[LDA] ordered PtCd0.5Zn0.5 in P4/mmm: density of states within about 0.2 eV of the Fermi energy = 0.227 states/eV per atom, mean carrier speed at the Fermi energy = 10.62 10⁵ m/s